Simulation summary

Compound; Case; Theory; Remark; Energy required to desorb both gaseous products [eV]
noncrystalline Ta2O5 surface with 4.7 OH per 100 Å²; etch step *Ta + *OH + HCl(g) + H2O(g) → *Ta-Cl + H2O(g) + H2O(g) (HCl turning OH into H2O, with H2O as the proton's relay), before the step the site Ta has bonds to O of 1.90, 1.90, 1.90, 2.04, 2.09 and 2.10 Å, 1.27 nm² slab cell; r²SCAN+rVV10; "not checked against measurements; a better way to the gas may need less; one patch of a glass that a learned potential made; the surface is metastable, as it has a lower form"; 1.98
monoclinic ZrO2(001) surface bearing 7.5 bridging OH groups per nm²; etch step *Zr + *OH + HF(g) + NH3(g) → *Zr-F + H2O(g) + NH3(g) (HF turning OH into H2O, with NH3 as the proton's relay), simulation cell of 1.07 nm²; RPBE//r²SCAN+rVV10; "not checked against measurements; a better way to the gas may need less; the product is barely a minimum"; 0.60
hydroxylated bixbyite In2O3(111) with 3.4 bridging OH per nm²; etch step *In + *OH + HF(g) + HF(g) → *In-F + HF(g) + H2O(g) (HF turning OH into H2O, with a second HF as the proton's relay), simulation cell of 1.78 nm²; r²SCAN+rVV10; "not checked against measurements; includes a rearrangement after desorption"; 2.03
α-cristobalite SiO2(101) surface with 4.9 single silanols/nm²; etch step (*NH)SiF2(CH3) + HF(g) + NH3(g) → *NH2 + NH3(g) + SiF3(CH3)(g) (HF breaking the last Si-N back bond, with NH3 as the proton's relay), simulation cell of 1.63 nm²; RPBE//r²SCAN+rVV10; "not checked against measurements; a better way to the gas may need less"; -0.20